DFT results

## Ti5VC4(11-2) surface in C2/m, no. 12
r2SCAN results
surface energy: 1.83 J/m2

## La3Mn2Sb3O14(11-20) surface in R-3m, no. 166
r2SCAN results
remark: may be polar
surface energy: 1.06 J/m2

## Rb2Cd2O3(001) surface in P21/c, no. 14
r2SCAN results
surface energy: 0.48 J/m2

## TiNb2B4(110) surface in Immm, no. 71
PBEsol results
surface energy: 3.49 J/m2

## Cr2Rh3 in I4/mmm, (103) surface
r2SCAN results
surface energy: 2.31 J/m2

## Nb6Mo5Os(013) surface in Immm, no. 71
r2SCAN results
surface energy: 3.06 J/m2

## Y2Pt3In5(010) surface in Cmc21, no. 36
r2SCAN results
surface energy: 1.02 J/m2

## Ru2FeSn(331) surface in Fm-3m, no. 225
r2SCAN results
surface energy: 2.23 J/m2

## CuCdGaS3(11-2) surface in Cm, no. 8
r2SCAN results
surface energy: 0.54 J/m2

## Bi10Mo3O24 in C2, (31-2) surface
r2SCAN results
surface energy: 0.51 J/m2

## Ag5Ga in P-62m, (11-20) surface
r2SCAN+rVV10 results
surface energy: 1.14 J/m2

## MnCo2Ga4(0001) surface in R-3m, no. 166
r2SCAN results
surface energy: 1.57 J/m2